| crystal | space group | case | method | work function [eV] |
|---|---|---|---|---|
| TiNb4In intermetallic | Cmmm | (001) face, top layer TiNb2, then Nb2In | DFT-r2SCAN | 3.6 |
| (111) FeSi-type SnRh surface | - | top layer half a plane of Sn, then 3 Rh | DFT-r2SCAN | 4.6 |